Simulation summary

[r2SCAN+rVV10] m-Hf0.5Zr0.5O2 (100) slab in vacuum (P21/c, 6 cation layers), alternating Hf/Zr planes, 1 extra O in peroxide form per face per 27 Å² cell (remark: not checked against measurements): average M–O_2c bond length at the lower-vacuum-level surface = 1.96 Å, average Bader charge of O bonded to 2 cations at the surface with the lower vacuum level = -1.19 e, average M–O_4c bond length at the lower-vacuum-level surface = 2.23 Å, average Bader charge of O bonded to 4 cations at the surface with the lower vacuum level = -1.36 e, mean bond length of peroxide O bound to 2 cations (at the face with the lower vacuum level) = 2.19 Å, mean Bader charge of peroxide O bound to 2 cations (at the face with the lower vacuum level) = -0.65 e